DFT results

Calculations on Rh5Y4Sr (P4/mmm, no. 123) with r²SCAN yield a permittivity at 633 nm (ε1) of -4.0 and a permittivity at 633 nm (ε2) of 10.
With r²SCAN, we obtain for AuZn3 (Pmmn) a permittivity at 633 nm (ε1) of -6.9 and a permittivity at 633 nm (ε2) of 25.
Calculations on In2Zn2Ag4Mg3 (P-3m1, no. 164) with r²SCAN yield a permittivity at 633 nm (ε1) of -15 and a permittivity at 633 nm (ε2) of 32.
Calculations on PtIr2Mg8 (Immm, no. 71) with r²SCAN yield a permittivity at 633 nm (ε1) of -9.0 and a permittivity at 633 nm (ε2) of 15.
Calculations on Sn3PdCa2 (Cm, no. 8) with r²SCAN yield a permittivity at 633 nm (ε1) of 1.3 and a permittivity at 633 nm (ε2) of 23.
Calculations on ZrSc3C2Sb2 (P3m1, no. 156) with r²SCAN yield a permittivity at 633 nm (ε1) of -1.5 and a permittivity at 633 nm (ε2) of 13.
With r²SCAN, we obtain for ZrNi2Ge (Cmcm, no. 63) a permittivity at 633 nm (ε1) of -1.3 and a permittivity at 633 nm (ε2) of 24.
Calculations on Ga6Au3Y2 (P-62m, no. 189) with r²SCAN yield a permittivity at 633 nm (ε1) of 4.4 and a permittivity at 633 nm (ε2) of 22.
With r²SCAN, we obtain for Ga2RuHf (P2_1/m, no. 11) a permittivity at 633 nm (ε1) of 3.7 and a permittivity at 633 nm (ε2) of 20.
Calculations on Ti4VRh3 (I4/mmm) with r²SCAN yield a permittivity at 633 nm (ε1) of -12 and a permittivity at 633 nm (ε2) of 36.
Calculations on RhRu4Ta5 (P4/mmm, no. 123) with r²SCAN yield a permittivity at 633 nm (ε1) of 8.4 and a permittivity at 633 nm (ε2) of 24.
Calculations on Sr2PtCu3Sb4 (P-4m2) with r²SCAN yield a permittivity at 633 nm (ε1) of 1.2 and a permittivity at 633 nm (ε2) of 7.4.
Calculations on Al2ZnSr2 (Immm, no. 71) with r²SCAN yield a permittivity at 633 nm (ε1) of -4.5 and a permittivity at 633 nm (ε2) of 18.
With r2SCAN+rVV10, we obtain for Sn3TeS2 (Immm, no. 71) a permittivity at 633 nm (ε1) of 8.6 and a permittivity at 633 nm (ε2) of 37.
With r²SCAN, we obtain for YIrH3 (Cmcm) a permittivity at 633 nm (ε1) of 7.5 and a permittivity at 633 nm (ε2) of 3.0.
Calculations on AlNiCoMg (F-43m, no. 216) with r²SCAN yield a permittivity at 633 nm (ε1) of -7.7 and a permittivity at 633 nm (ε2) of 18.
Calculations on AgY6S4 (Cmcm, no. 63) with r²SCAN yield a permittivity at 633 nm (ε1) of -6.1 and a permittivity at 633 nm (ε2) of 8.6.
With r²SCAN, we obtain for MgCuAg2 (Fm-3m) a permittivity at 633 nm (ε1) of -17 and a permittivity at 633 nm (ε2) of 1.5.
Calculations on Mo2Hf (P6_3/mmc, no. 194) with r²SCAN yield a permittivity at 633 nm (ε1) of -3.9 and a permittivity at 633 nm (ε2) of 39.
Calculations on Fe3Si (Pm-3m, no. 221) with r²SCAN yield a permittivity at 633 nm (ε1) of -5.8 and a permittivity at 633 nm (ε2) of 32.
Calculations on SnCaP (P4/nmm, no. 129) with r2SCAN+rVV10 yield a permittivity at 633 nm (ε1) of 7.2 and a permittivity at 633 nm (ε2) of 7.8.
With r²SCAN, we obtain for AuPt8Ba3 (R3m, no. 160) a permittivity at 633 nm (ε1) of 1.5 and a permittivity at 633 nm (ε2) of 26.
Calculations on 1T-SiTe2 with r2SCAN+rVV10 yield a permittivity at 633 nm (ε1) of 13 and a permittivity at 633 nm (ε2) of 10.
Calculations on LiAuSn (P63/mmc) with r²SCAN yield a permittivity at 633 nm (ε1) of -10 and a permittivity at 633 nm (ε2) of 25.